First-principles data

Task: estimate the HSE06-D3(BJ)//r2SCAN+rVV10 result for the etch step (*Si)3Si• + F2(g) → (*Si)3SiF + F(g) (the dangling bond taking F from F2) on Si(111) with a monolayer of H (one on each outermost Si atom) (periodic slab with a lateral area of 1.15 nm²) (remark: not checked against measurements; other bonds change too).
Answer: overall reaction energy (isolated reactants to isolated products) -4.15 eV, energy of reaction from infinitely separated reactants to surface-bound products prior to desorption -7.22 eV and desorption energy of the gas-phase product 3.06 eV

Q: What does PBE0-D3(BJ) on r2SCAN+rVV10 geometries give for the reaction Ta-O + H2O → Ta-OH + H-O of one molecule with one Ta-O bond in vitreous Ta2O5 (for one representative 2.07 Å Ta–O bond, attacked Ta coordinated by 6 O, leaving O by 3 Ta, at 106° and 106° to the breaking bond) (remark: a learned potential made the glass; the attacked bond doesn't fully break)?
A: The computed Eg(Γ) at the transition state is 5.41 eV and the computed zone-centre energy gap of the cell at the product geometry is 5.49 eV.